First-principles data

DFT (LDA) gives Ti-site Sc ($\mathrm{Sc_{Ti}}$) in ordered Zr$_{0.2}$Ti$_{0.8}$ (C2/m) (1/24 substitution) (remark: doubtful: it includes the strain energy of another functional's geometry) a substitution energy E$_{sub}$ of 0.21 eV.

DFT (r2SCAN) gives Al2 Ga1 N2 P1 (Cm) an atomic volume of 13.6 Å³/atom.

DFT (LDA) predicts that Ga4 Ge1 Sb2 Te1 (100) (I$\bar{4}$2m) (12.1 Å slab) (remark: doubtful: it includes the strain energy of another functional's geometry) has a surface formation energy of 0.89 J/m2.

hybrid DFT (HSE06) gives Pb-site Sb ($\mathrm{Sb_{Pb}}$) (site 2 of 2) in O1 Pb1 (P6$_{3}$mc) (1/16 substitution) (remark: doubtful: it includes the strain energy of another functional's geometry) a substitution energy E$_{sub}$ of 0.83 eV.

PET-OMat-S (machine-learned potential) predicts that In1 S1 Y3 (Cmcm) has an atomic volume of 26.5 Å³/atom.

HISS predicts that Co2 Ni5 Pd2 (C2/m) (remark: doubtful: the cell isn't fully relaxed) has a net magnetization of 0.99 μB per atom.

HSEsol predicts that an ultrathin sheet of Pt1 Se2 Te2 Zr1 (Cm) (thickness of 2 layers) (remark: doubtful) has an electron affinity (EA) of 4.87 eV.

r2SCAN+rVV10 gives Ge2TeSe (P4/mmm) a modulus of rigidity (Hill average) of 48.63 GPa, a Young's modulus E in the Hill approximation of 114.4 GPa and a polycrystalline Poisson's ratio ν (Hill average) of 0.176.